| crystal | space group | functional | result |
|---|---|---|---|
| Ti2Mn4Ga3 | C2/m | DFT (r2SCAN) | 4p-projected electron count per Ga site in the occupied bands 2.7; normalized first moment of the occupied Ga 4p projected density of states about EF -3.33 eV |
| Pd12Cu3Sn | P4/mmm | DFT (r2SCAN) | 4d-projected electron count per Pd site in the occupied bands 9.3; normalized first moment of the occupied Pd 4d projected density of states about EF -2.66 eV; 3d-projected electron count per Cu site in the occupied bands 9.8; normalized first moment of the occupied Cu 3d projected density of states about EF -2.06 eV; 5s-projected electron count per Sn site in the occupied bands 1.3; normalized first moment of the occupied Sn 5s projected density of states about EF -8.07 eV |
| Bi2IrO6 | Pc, #7 | DFT (r2SCAN) | 2p-projected electron count per O site in the occupied bands 4.9; normalized first moment of the occupied O 2p projected density of states about EF -3.39 eV |
| CuSb(PO4)2 | P21/m, #11 | DFT (r2SCAN) | 3p-projected electron count per P site in the occupied bands 1.1; P 3p-band center vs. VBM (occupied states) -7.03 eV; 2p-projected electron count per O site in the occupied bands 5.0; O 2p-band center vs. VBM (occupied states) -4.94 eV |
| LaZnNiFeO6 | Cm | r²SCAN+U | 5d-projected electron count per La site in the occupied bands 1.2; normalized first moment of the occupied La 5d projected density of states about EF -3.57 eV; 4f-projected electron count per La site in the occupied bands 0.2; normalized first moment of the occupied La 4f projected density of states about EF -2.49 eV; 3d-projected electron count per Zn site in the occupied bands 9.9; normalized first moment of the occupied Zn 3d projected density of states about EF -5.20 eV |
| C13H10Br2N2 | C2/c, #15 | r²SCAN+rVV10 | 4p-projected electron count per Br site in the occupied bands 5.1; Br 4p-band center vs. VBM (occupied states) -1.03 eV |
| HfRh2Au | P4/mmm, #123 | DFT (r2SCAN) | 5d-projected electron count per Hf site in the occupied bands 2.9; normalized first moment of the occupied Hf 5d projected density of states about EF -3.10 eV; 4d-projected electron count per Rh site in the occupied bands 8.4; normalized first moment of the occupied Rh 4d projected density of states about EF -2.32 eV; 5d-projected electron count per Au site in the occupied bands 9.5; normalized first moment of the occupied Au 5d projected density of states about EF -5.21 eV |
| GdBiO3 | Cm | DFT (r2SCAN) | 5d-projected electron count per Gd site in the occupied bands 1.2; Gd 5d-band center vs. VBM (occupied states) -2.32 eV; 4f-projected electron count per Gd site in the occupied bands 7.1; Gd 4f-band center vs. VBM (occupied states) -2.02 eV; 6s-projected electron count per Bi site in the occupied bands 1.7; Bi 6s-band center vs. VBM (occupied states) -7.90 eV |